lead cadmium mercury selenide PbCd2HgSe4 in I-42m by MACE-MPA-0 (machine-learned potential) -> formation energy -0.45 eV per atom
calcium palladium indium germanide Ca3Pd2In3Ge in P-62m by SevenNet-0 (machine-learned potential) -> lowest optical phonon at the zone centre (negative if imaginary) 61.35 cm⁻¹
LiBa4Ta3O12 in Im-3m, neutral O vacancy (6-fold site), 40-atom cell, from the pure elements by HSE06 (remark: doubtful: it includes the strain energy of another functional's geometry) -> formation energy 6.51 eV
CdGeN2 in I-42d by HSE06 -> theoretical band gap 2.05 eV
InGa2As2Sb in I-4m2, (100) slab, 6.3 Å film by r2SCAN -> electron affinity 4.58 eV
Mn2Fe3Pd3Ni2 in P4mm, (110) surface, 5.7 Å film by r2SCAN (remark: not the ground state) -> surface energy 1.76 J/m²
Ir2In3 in P-3m1, (0001) surface, 5.5 Å film by PBEsol (remark: doubtful) -> density of states within about 0.2 eV of the Fermi level 0.766 states/eV per atom
Fe6Pt2PdNi in P4mm, Ru substituting for Fe (site 1 of 6), 4.17% Ru by SOGGA -> density of states within about 0.4 eV of the Fermi level 0.964 states/eV per atom, spin polarisation near the Fermi level -36.16 %, net spin moment of the cell 68.77 μB, largest spin moment on one atom 2.950 μB
cobalt selenide CoSe in R-3m, free-standing 2D crystal, 2 layers by r²SCAN+rVV10 -> mean distance to the nearest neighbour 2.263 Å, height between the outermost atoms 9.235 Å, mean spacing of the layers 6.184 Å
LaNb2O6 in C2/m by PBEsol -> density of states within about 0.2 eV of the Fermi level 0.087 states/eV per atom
In-Sn compound In6Sn in R-3, Cd_Sn defect, 1 in 5 by r2SCAN -> density of states within about 0.4 eV of the Fermi level 0.493 states/eV per atom
Cs2SnCl4Br2 in I4/mmm, neutral Cu_i defect, 36-atom cell by r2SCAN -> largest shift of a host atom 0.251 Å
vanadium titanium molybdenum sulfide V2TiMoS8 in Pmm2, neutral Mo_V defect (site 1 of 2), 24-atom cell by rVV10 -> density of states within about 0.4 eV of the Fermi level 0.529 states/eV per atom, spin polarisation near the Fermi level -1.24 %, net spin moment of the cell 2.522 μB, largest spin moment on one atom 0.777 μB
potassium lithium scandium chloride K2LiScCl6 in I4/m, (100) slab, 3.4 Å film by r²SCAN+rVV10 -> theoretical smallest direct gap 2.539 eV
Zr6PS9Te2, free-standing 2D crystal, far pair by r2SCAN (remark: doubtful) -> ionization energy 5.98 eV
titanium vanadium molybdenum oxide TiVMo2O10 in P4, Nb_Mo defect, 1 in 4 by PBEsol -> net spin moment of the cell 0.993 μB, largest spin moment on one atom 0.375 μB